Computed values

rubidium sodium lithium telluride (Rb2NaLiTe2) (space group P-4m2); DFT-HSE06; calculated band gap Eg: 2.9 eV
yttrium hafnium phosphide (Y5HfP6) (space group C2/m); DFT-HSE06; calculated band gap Eg: 0.0 eV